Simulation summary

compound  symmetry  system  theory  remark  result
P_Se + V_Se pair on opposite faces of a free-standing 2H-WSe2 monolayer  -  -  rev-vdW-DF2  not checked against measurements  complex binding energy (neutral defects, energy cost of separating the pair) 0.11 eV
NiAl  Pm-3m, no. 221  Ni_Al–V_Al defect complex  RPBE  not checked against measurements; its lowest form is Ni vacancy plus 2 × Ni on Al's site  complex binding energy (Ni vacancy and 2 × Ni on Al's site, energy cost of separating the pair) 0.23 eV
C_S + V_S pair on opposite faces of a free-standing 2H-MoS2 monolayer  -  -  r2SCAN+rVV10  not checked against measurements  complex binding energy (neutral defects, energy cost of separating the pair) 1.29 eV
Al3Li  Pm-3m, no. 221  vacant Al site (Vac_Al)  RPBE  not checked against measurements; its lowest form is Li vacancy plus Li on Al's site  complex binding energy (Li vacancy and Li on Al's site, energy cost of separating the pair) -0.01 eV
neighbouring In_B + V_N pair in unsupported monolayer h-BN  -  -  rev-vdW-DF2  depends on the cell's size; not checked against measurements  complex binding energy (neutral defects, energy cost of separating the pair) 4.90 eV
vacancy of As beside a vacancy of As in free-standing monolayer arsenene (buckled honeycomb)  -  -  r2SCAN+rVV10  depends on the cell's size; not checked against measurements  complex binding energy (neutral defects, energy cost of separating the pair) 1.67 eV
double Se vacancy on adjacent sites of one atomic plane in an isolated puckered SnSe monolayer  -  -  rev-vdW-DF2  not checked against measurements  complex binding energy (neutral defects, energy cost of separating the pair) 0.10 eV
Re2Al  I4/mmm, no. 139  Re_Al–V_Al defect complex  r²SCAN  not checked against measurements; uses lower magnetic states in which it wasn't relaxed  complex binding energy (Al vacancy and Re on Al's site, energy cost of separating the pair) 0.24 eV
Au on Pt's site beside a vacancy of Se in free-standing monolayer 1T-PtSe2  -  -  rev-vdW-DF2  depends on the cell's size; not checked against measurements  complex binding energy (neutral defects, energy cost of separating the pair) 0.79 eV
OsAl  Pm-3m  Al on Os's site paired with one Os vacancy  r²SCAN  not checked against measurements; uses lower magnetic states in which it wasn't relaxed  complex binding energy (Os vacancy and Al on Os's site, energy cost of separating the pair) 0.21 eV
Zr4Al3  P6/mmm, no. 191  V_Zr–V_Al complex  r²SCAN  not checked against measurements; uses lower magnetic states in which it wasn't relaxed  complex binding energy (Al vacancy and Zr vacancy, energy cost of separating the pair) 0.24 eV
H-adatom-decorated Zr_W in isolated 1L 2H-WS2  -  -  r2SCAN+rVV10  the same atoms are lower as another defect; not checked against measurements  complex binding energy (neutral defects, energy cost of separating the pair) 1.57 eV